Simulation summary

hydrogen interstitial near the interface between orthorhombic HfO2(100) and amorphous SiO2, site in a-SiO2 at 6.4 Å from interface no. 1, bound to 1 O in the +1 state and to 1 Si in the -1 state; HSE06 (remark: one site in one model; a metastable level; the H stays a proton, with its electrons on the stack's own atoms; this method missed its lab check; includes rebonding); vertical level above valence band of orthorhombic HfO2 (charge 0 to +1) 1.05 eV; relaxation energy after the vertical transition (charge 0 to +1) 3.67 eV; mass-weighted displacement ΔQ between the charge states (+1/0) 9.3 amu^½ Å